Calculated properties

Task: estimate the PBEsol result for WAs(110) (No. 109) (7.1 Å film).
Answer: specific surface energy 1.58 J/m2

Task: estimate the r²SCAN result for I substituting for Te (next to 3 Cu and 2 Ti) in a sheet of Cu2TiTe3 (16.7% I).
Answer: D(E) averaged from about 0.4 eV below to about 0.4 eV above EF 0.572 states/eV per atom